First-principles data

## K2ReCl4F2 (I4/mmm)
r2SCAN+rVV10 results
Néel temperature: 15 K
magnetic ordering temperature in the mean-field approximation: 36 K
paramagnetic Curie–Weiss temperature: -51 K
total magnon bandwidth W_mag: 7.5 meV
maximum spin wave speed c_max: 5.5 km/s